Formula & Symmetry & Functional & Bulk modulus K [GPa] \\
\hline
gadolinium oxytelluride & I4/mmm, no. 139 & r2SCAN & 82 \\